alpha-Sr$_{2}$VO$_{4}$ (I4/mmm, No. 139), u: 4.7, j: 0.48, bands: r2scan, kelvin: 600
functional: r2SCAN+DMFT on the frontier bands at 600 K with U = 4.7 eV and J = 0.48 eV, paramagnetic
long-lived local moment along one axis from paramagnetic DMFT on the frontier bands: 1 μB